Calculated properties

Cs4AsI [Imma] by r²SCAN => energy per atom referenced to the R-3m atomic arrangement -5.862 meV/atom
La2InTe [Imma] by r²SCAN (remark: doubtful: it includes the strain energy of another functional's geometry) => energy per atom referenced to the R-3m atomic arrangement 6.463 meV/atom
tetragonal La2AsBi [No. 123] by SG4 (remark: doubtful: it includes the strain energy of another functional's geometry) => energy per atom referenced to the R-3m atomic arrangement 57.07 meV/atom
tetragonal calcium zirconium nitride (CaZrN2) [No. 123], P2/m-ordered, unlike-pair fraction 67% by r2SCAN+SOC (remark: doubtful: it includes the strain energy of another functional's geometry) => energy per atom referenced to the R-3m atomic arrangement 264.4 meV/atom
tetragonal SnGeSe2 [No. 123] by r²SCAN => energy per atom referenced to the R-3m atomic arrangement 25.93 meV/atom
L10 AuPd [No. 123] by EAM (force field) => energy per atom referenced to the R-3m atomic arrangement -10.60 meV/atom
rhombohedral Pb4STe3 [No. 166], R3m-ordered, unlike-pair fraction 25% by r²SCAN => energy per atom referenced to the R-3m atomic arrangement 0.073 meV/atom
Hf3ZrS8 [P2/m] by vdW-DF2 (remark: doubtful: it includes the strain energy of another functional's geometry) => energy per atom referenced to the R-3m atomic arrangement 0.020 meV/atom
cubic barium palladium sulfide (Ba2PdS) [No. 227] by HSE06 => energy per atom referenced to the R-3m atomic arrangement 1.015 meV/atom
orthorhombic CaGeTe2 [No. 74] by LDA (remark: doubtful: it includes the strain energy of another functional's geometry) => energy per atom referenced to the R-3m atomic arrangement -8.123 meV/atom
monoclinic platinum palladium selenide (Pt3PdSe8) [No. 10] by r2SCAN+D3(BJ) => energy per atom referenced to the R-3m atomic arrangement -0.016 meV/atom
rhombohedral Ba-Ag-Au-Bi compound Ba4AgAu2Bi [No. 160], R3m-ordered, unlike-pair fraction 25% by r2SCAN+SOC (remark: doubtful: it includes the strain energy of another functional's geometry) => energy per atom referenced to the R-3m atomic arrangement -0.524 meV/atom